* Al2TiN2 in P-6m2, No. 187: DFT-r2SCAN bulk modulus B 176 GPa
* Sr4Bi2Se in Pbam, neutral Se vacancy, Se-rich: DFT-r2SCAN energy of formation 4.8 eV
* K3LiMgAlSbAs2 in Ibam: r2SCAN+rVV10 formation energy -0.8 eV/atom
* Hf2CN in R-3m, No. 166, V_Hf⁰ center, hafnium-rich environment: DFT-r2SCAN energy of formation 4.6 eV
* Mn8CoNi3Al4 in P-43m, No. 215: DFT-r2SCAN formation energy -0.3 eV/atom
* Li12SiH16 in I-43m, No. 217: DFT-r2SCAN ρ 0.81 g/cm3, signed distance to the hull of all other phases (positive above) 84 meV per atom, atomization energy per atom 2.41 eV/atom
* ordered Cu3Se1.5S0.5 in Cmm2, No. 35: DFT-r2SCAN (remark: the magnetic order is undecided) magnetic moment per atom 0.1 μ_B/atom
* Mg3RuIr6ZnP6 in R-3m, No. 166: DFT-PBEsol shear modulus G 82 GPa, Young's modulus of elasticity 217 GPa